Calculated properties

AuCuIn2 (P-3m1) by PBEsol → average volume per atom 20.0 A^3/atom